Simulation summary

monoclinic IrRuS4 (space group P2_1/c, No. 14) | DFT (PBEsol) | electronic density of states near the Fermi level (within about 0.4 eV) 0.514 states/eV per atom | Voigt–Reuss–Hill shear modulus 120.6 GPa | Hill-averaged Young's modulus 298.7 GPa | highest Γ-point phonon frequency of the simulation cell 429.9 cm-1 | ΔH_mix relative to IrS2 (Pa-3) and RuS2 (Pa-3) 1.129 meV/atom | Hill-averaged Poisson ratio 0.239
orthorhombic GaCo3Y4 (space group Pmm2, No. 25) | r2SCAN meta-GGA | electronic density of states near the Fermi level (within about 0.4 eV) 0.841 states/eV per atom | DOS spin polarization near E_F -26.57 % | largest local magnetic moment (spin contribution) 1.402 μB